Task: estimate the PBEsol result for ordered Cd<sub>0.5</sub>Hg<sub>0.5</sub>S (space group P-4m2) (-1.5% biaxial strain parallel to (001)).
Answer: strain energy per atom 1.690 meV/atom and mean in-plane stress σ<sub>∥</sub> (positive = tensile) -0.697 GPa

Q: What does PET-MAD-S 1.6 (machine-learned potential) give for Ba8NBi4F (space group C2/m) (-0.5% uniaxial strain along [001])?
A: The average volume per atom is 38.3 Å³ per atom.

Q: What does PBE give for ordered ZnS<sub>0.4</sub>Se<sub>0.6</sub> (space group I-4m2)?
A: The unit-cell parameter a is 3.976 Å, the cell parameter along the c axis is 28.08 Å, the D<sub>calc</sub> is 4.699 g cm⁻³, the average nearest-neighbor distance is 2.417 Å, the minimum first-shell coordination distance d<sub>min</sub> of S is 2.383 Å and the longest S–X distance (X = first-shell neighbor) is 2.384 Å.

Q: What does PBEsol give for spinel HgCr<sub>2</sub>S<sub>4</sub> (ε = -3% along [001], all other strain components zero)?
A: The DOS within ~0.4 eV of E<sub>F</sub> is 0.104 states/eV per atom, the spin polarisation of the electronic states near the Fermi level is 34.26 %, the largest atomic spin magnetic moment is 2.613 μB, the strain energy per atom is 6.486 meV/atom and the σ<sub>uniaxial</sub> (tensile > 0) is -3.692 GPa.
When unstrained HgCr2S4 (Fd-3m) is measured, the ordered moment is 2.71 μB (for Cr, 4.2 K).